1. As1 B6 P5 (Cm, no. 8), As$_{\mathrm{i}}^{0}$ center, 24-atom cell, from the pure elements: PBEsol+D3(BJ) (remark: doubtful: it includes the strain energy of another functional's geometry) formation energy 8.08 eV
2. intermetallic Rh$_2$Pd$_{13}$ (P$\bar{1}$, no. 2): SevenNet-l3i5 (machine-learned potential) K$_0$ 174 GPa
3. Zn2SnSiAs4 (I-42m), (100) surface, 5.7 Å film: HSE06 theoretical lowest direct bandgap 0.914 eV
4. As3 Cd2 P1 Si2 (C2, no. 5), Ge$_{\mathrm{P}}$ center, 1 in 4: PBEsol (remark: doubtful: the moment doesn't fit the electron count, so bands are partly filled on this k-mesh) total spin magnetic moment of the cell 0.557 Bohr magnetons, largest local magnetic moment (spin contribution) 0.100 Bohr magnetons
5. intermetallic ScAg$_8$ (I4/mmm, no. 139), Sc$_{\mathrm{Ag}}^{0}$ center (next to 11 Ag and 1 Sc), 27-atom cell, Ag-rich: r2SCAN+SOC (remark: doubtful: it includes the strain energy of another functional's geometry) formation energy 0.04 eV
6. CsKNiC4N4 (C2/c), neutral K vacancy, 44-atom cell, from the pure elements: TM (remark: doubtful: it includes the strain energy of another functional's geometry) formation energy 4.57 eV
7. Ag1 Cu2 P1 S4 (I$\bar{4}$2m, no. 121), Mn$_{\mathrm{Cu}}$ center, 1 in 8: PBEsol+SOC total spin magnetic moment of the cell 3.998 Bohr magnetons, largest local magnetic moment (spin contribution) 3.547 Bohr magnetons, maximum absolute site-resolved orbital moment m$_{orb}$ 0.031 Bohr magnetons
8. Pt5 S4 Se3 Te3 (P3m1, no. 156), Te$_{\mathrm{i}}^{0}$ center, 45-atom cell, from the pure elements: mBEEF (remark: doubtful: it includes the strain energy of another functional's geometry) formation energy 2.00 eV
9. post-perovskite magnesium metagermanate (Cmcm, no. 63), In$_{\mathrm{Ge}}$ center, 8.33% In: r2SCAN a 2.839 Å, b-axis lattice constant 9.408 Å, lattice parameter c 6.982 Å, average of the 6 shortest interatomic distances from the doping site 2.119 Å, relative variation of the volume per atom 2.493 %
10. ScCu5 (P6/mmm), Ag substituting for Cu (6-fold site), 1 in 30: LDA (remark: doubtful: it includes the strain energy of another functional's geometry) substitution energy E$_{sub}$ 0.37 eV
11. intermetallic RuIn$_3$(100) slab (Pnma, no. 62), 10.9 Å film: PBEsol average DOS within approximately ±0.2 eV of the Fermi level 0.556 states/eV per atom
12. intermetallic Ce$_3$Rh$_2$(0001) slab (R$\bar{3}$, no. 148), 10.6 Å film: PBEsol E$_{surf}$ 1.08 J m⁻²